## LiBa2ReN4 (P21/m), Mg on Li's site, in the growth that favours it most
r2SCAN with HSE06 band edges results
formation energy with Fermi level at valence band top (charge +1): -2.46 eV
formation energy with Fermi level at valence band top (charge 0): 0.31 eV

## Ir3Si5 (P21/c, #14), germanium at the silicon position, 4e site, x = 0.45, y = 0.22, z = 0.31, in the growth limit that most favours the defect
r2SCAN with HSE06 band edges results
formation energy with Fermi level at valence band top (charge 0): 0.02 eV
formation energy with Fermi level at valence band top (charge -2): 3.18 eV

## CuAlTeSe (Cc, #9), nitrogen at the tellurium position, at the allowed chemical potentials that minimize its formation energy
r2SCAN with HSE06 band edges results
formation energy with Fermi level at valence band top (charge 0): 3.17 eV
formation energy with Fermi level at valence band top (charge -1): 3.24 eV

## YAgSe2 (P212121, #19), fluorine at the selenium position, 4a site (0.23, 0.99, 0.53), most favorable growth conditions for the defect
r2SCAN with HSE06 band edges results
formation energy with Fermi level at valence band top (charge +1): 0.66 eV
formation energy with Fermi level at valence band top (charge 0): 2.19 eV
formation energy with Fermi level at valence band top (charge -1): 3.06 eV
formation energy with Fermi level at valence band top (charge -2): 5.17 eV

## ordered Hg0.25Cd0.75Cl2 (R-3m, #166), mercury interstitial, in equilibrium with the competing phases the host would decompose into
r2SCAN+rVV10 with HSE06 band edges results
remark: further charges may be stable
formation energy with Fermi level at valence band top (charge +2): -2.59 eV
formation energy with Fermi level at valence band top (charge +1): -0.35 eV
formation energy with Fermi level at valence band top (charge 0): 2.04 eV

## Pr5Si2O8(SeO3)3F (P-1, #2), phosphorus at the silicon position, Wyckoff position 2i (0.12, 0.72, 0.38), at the chemical potential limit that most favours the defect
r2SCAN with HSE06 band edges results
formation energy with Fermi level at valence band top (charge +1): -2.59 eV
formation energy with Fermi level at valence band top (charge 0): 1.14 eV
formation energy with Fermi level at valence band top (charge -1): 5.03 eV

## CaZnO2 (Pna21, #33), oxygen interstitial, at the allowed chemical potentials that minimize its formation energy
r2SCAN with HSE06 band edges results
formation energy with Fermi level at valence band top (charge +1): 2.19 eV
formation energy with Fermi level at valence band top (charge 0): 2.08 eV
formation energy with Fermi level at valence band top (charge -1): 4.05 eV
formation energy with Fermi level at valence band top (charge -2): 6.36 eV

## LaHPo (P-6m2, #187), lanthanum interstitial, at the allowed chemical potentials that minimize its formation energy
r2SCAN with HSE06 band edges results
remark: further charges may be stable
formation energy with Fermi level at valence band top (charge +3): 0.22 eV

## BaY2Si2O7F2 (P-1, #2), silicon vacancy, Wyckoff position 2i (0.27, 0.93, 0.22), at the chemical potential limit that most favours the defect
r2SCAN with HSE06 band edges results
remark: further charges may be stable
formation energy with Fermi level at valence band top (charge -4): 17.52 eV

## Ca2MgO3 (P-3m1), interstitial Mg, in the growth that favours it most
r2SCAN with HSE06 band edges results
remark: further charges may be stable
formation energy with Fermi level at valence band top (charge +2): -3.73 eV

## ZrRhSb (F-43m, #216), nitrogen at the antimony position, at the allowed chemical potentials that minimize its formation energy
r2SCAN with HSE06 band edges results
formation energy with Fermi level at valence band top (charge -4): 9.76 eV

## corundum-type Ga2O3, tin at the gallium position, at the allowed chemical potentials that minimize its formation energy
r2SCAN with HSE06 band edges results
remark: further charges may be stable
formation energy with Fermi level at valence band top (charge +1): -2.71 eV
formation energy with Fermi level at valence band top (charge 0): 1.89 eV

## Ba2NdSbO6 (R-3, #148), samarium at the neodymium position, at the allowed chemical potentials that minimize its formation energy
r2SCAN with HSE06 band edges results
remark: further charges may be stable
formation energy with Fermi level at valence band top (charge 0): 0.07 eV

## Sr3CaHf4O12 (Pm, #6), lithium at the calcium position, at the allowed chemical potentials that minimize its formation energy
r2SCAN with HSE06 band edges results
formation energy with Fermi level at valence band top (charge +1): 1.57 eV
formation energy with Fermi level at valence band top (charge 0): 2.13 eV
formation energy with Fermi level at valence band top (charge -1): 3.08 eV

## Ta2PdS6 (C2/m, #12), tantalum vacancy, at the allowed chemical potentials that minimize its formation energy
r2SCAN+rVV10 with HSE06 band edges results
formation energy with Fermi level at valence band top (charge -3): 4.74 eV

## MgTiIrAl (F-43m, #216), boron at the aluminum position, at the allowed chemical potentials that minimize its formation energy
r2SCAN with HSE06 band edges results
formation energy with Fermi level at valence band top (charge 0): 3.14 eV
formation energy with Fermi level at valence band top (charge -1): 4.25 eV
formation energy with Fermi level at valence band top (charge -2): 5.53 eV

## CuGa3As2Te2 (P-4m2), As vacancy, in the growth that favours it most
r2SCAN+rVV10 with HSE06 band edges results
formation energy with Fermi level at valence band top (charge -3): 4.03 eV

## ordered Cd0.25Zn0.75Te (P-43m, #215), tellurium vacancy, at the allowed chemical potentials that minimize its formation energy
r2SCAN+rVV10 with HSE06 band edges results
formation energy with Fermi level at valence band top (charge -4): 10.18 eV

## TiGeO4 (P21/c), F on O's site, site 4e at 0.16 0.19 0.36, in the growth that favours it most
r2SCAN with HSE06 band edges results
remark: further charges may be stable
formation energy with Fermi level at valence band top (charge +1): -2.36 eV
formation energy with Fermi level at valence band top (charge 0): 0.56 eV

## W2O3(PO4)2 (Pnma, #62), lithium at an interstitial site, at the allowed chemical potentials that minimize its formation energy
r2SCAN with HSE06 band edges results
remark: further charges may be stable
formation energy with Fermi level at valence band top (charge +1): -3.03 eV
formation energy with Fermi level at valence band top (charge 0): 0.12 eV

## MoO3-II, nitrogen at the oxygen position, Wyckoff position 2e at (0.23, 0.25, 0.45), chemical potentials fixed by the host's decomposition products
r2SCAN+rVV10 with HSE06 band edges results
remark: further charges may be stable
formation energy with Fermi level at valence band top (charge +3): -0.84 eV
formation energy with Fermi level at valence band top (charge +2): 0.86 eV
formation energy with Fermi level at valence band top (charge +1): 2.50 eV
formation energy with Fermi level at valence band top (charge -1): 6.66 eV

## ordered Mg0.5Zn0.5S (Pmc21, #26), zinc vacancy, at the allowed chemical potentials that minimize its formation energy
r2SCAN with HSE06 band edges results
remark: further charges may be stable
formation energy with Fermi level at valence band top (charge +4): 1.42 eV
formation energy with Fermi level at valence band top (charge +3): 0.98 eV
formation energy with Fermi level at valence band top (charge +2): 1.27 eV
formation energy with Fermi level at valence band top (charge 0): 2.87 eV
formation energy with Fermi level at valence band top (charge -1): 3.77 eV
formation energy with Fermi level at valence band top (charge -2): 5.67 eV

## HgBeS2 (I-42d, #122), mercury antisite on the sulfur site, at the allowed chemical potentials that minimize its formation energy
r2SCAN with HSE06 band edges results
formation energy with Fermi level at valence band top (charge +2): -0.86 eV
formation energy with Fermi level at valence band top (charge 0): 3.21 eV
formation energy with Fermi level at valence band top (charge -1): 5.60 eV
formation energy with Fermi level at valence band top (charge -2): 8.26 eV

## MgHgZn2Se4 (I-42m, #121), aluminum at the magnesium position, at the allowed chemical potentials that minimize its formation energy
r2SCAN+rVV10 with HSE06 band edges results
formation energy with Fermi level at valence band top (charge +1): -1.12 eV
formation energy with Fermi level at valence band top (charge 0): 0.84 eV
formation energy with Fermi level at valence band top (charge -1): 3.58 eV